With r²SCAN+rVV10, we obtain for the etch step (*O)SiF3 + HF(g) + H2O(g) → *OH + H2O(g) + SiF4(g) (HF breaking the last Si-O back bond, with H2O as the proton's relay; once the site has reacted with 2 HF) on amorphous SiO2 with a free OH density of 1.4 nm⁻² (Si site with initial Si-F bond lengths of 1.56, 1.57 and 1.58 Å and Si-O of 1.59 Å, cleavage of the 1.59 Å bond, 1.45 nm² surface cell) (remark: one patch of a glass that a learned potential made; one site of one small amorphous model; the surface is metastable, as it has a lower form) a barrier ZPE correction (referenced to the adsorbed initial state) of -0.03 eV, a ZPE correction to the transition-state energy relative to the separated reactants of 0.16 eV, a change in zero-point energy on co-adsorption of the two molecules before they react of 0.18 eV and a ΔZPE of reaction (isolated reactants to isolated products) of 0.08 eV.